Calculated properties

compound & symmetry & case & theory & remark & result \\
\hline
monoclinic CsTlTeSe2 & No. 12 & (010)-oriented surface, 5.4 Å film & r²SCAN & - & mean NN distance 2.853 Å; film thickness t from the outermost nuclear positions 3.571 Å; shortest nearest-neighbor distance 2.533 Å \\
orthorhombic TiW2NbO8 & No. 44 & (010)-oriented surface, 6.9 Å film & r²SCAN & - & mean NN distance 1.918 Å; film thickness t from the outermost nuclear positions 7.069 Å; shortest nearest-neighbor distance 1.805 Å \\
Ta3In & - & (110) slab, about 7 Å thick, with Pb for the outermost In & GGA-PBEsol & - & mean NN distance 2.794 Å; thickness between the outermost atoms 5.913 Å; first-neighbor distance from a substitutional site to the film's host atoms 3.050 Å \\
CsRb4F5 & C2/m & (010) surface, 8.0 Å film & HSE & - & mean NN distance 2.707 Å; film thickness t from the outermost nuclear positions 6.337 Å; shortest nearest-neighbor distance 2.665 Å \\
MnPtF6 & R-3 & (10-10) surface, 6.0 Å film & r²SCAN & not the ground state & mean NN distance 1.905 Å; film thickness t from the outermost nuclear positions 6.800 Å; shortest nearest-neighbor distance 1.723 Å \\
trigonal Sc2CF2 & No. 164 & two-dimensional (2D) nanosheet, 2 layers & HSE06+D3 & - & mean NN distance 2.212 Å; thickness between the outermost atoms 11.66 Å; average interlayer spacing 6.886 Å \\
tetragonal Nb6NiCu & No. 139 & (100)-oriented surface, 11.6 Å film & r²SCAN & - & mean NN distance 2.685 Å; film thickness t from the outermost nuclear positions 9.368 Å; shortest nearest-neighbor distance 2.522 Å \\
monoclinic Co2Pt5Ni3 & No. 12 & (100)-oriented surface, 12.2 Å film & GGA-PBEsol & - & mean NN distance 2.547 Å; film thickness t from the outermost nuclear positions 11.12 Å; shortest nearest-neighbor distance 2.451 Å \\
V7Co & I4/mmm & (100) surface, 6.2 Å film & r²SCAN & - & mean NN distance 2.475 Å; film thickness t from the outermost nuclear positions 4.118 Å; shortest nearest-neighbor distance 2.373 Å \\
tetragonal CoPtCu2 & No. 119 & (100)-oriented surface, 3.7 Å film & r²SCAN & - & mean NN distance 2.526 Å; film thickness t from the outermost nuclear positions 1.976 Å; shortest nearest-neighbor distance 2.518 Å \\
rhombohedral Ba2MgAu6Si & No. 166 & (10-10)-oriented surface, 7.8 Å film & r²SCAN & - & mean NN distance 2.693 Å; film thickness t from the outermost nuclear positions 7.104 Å; shortest nearest-neighbor distance 2.415 Å \\
tetragonal Sc2IrPt & No. 123 & (110)-oriented surface, 9.1 Å film & r²SCAN & - & mean NN distance 2.727 Å; film thickness t from the outermost nuclear positions 6.950 Å; shortest nearest-neighbor distance 2.636 Å \\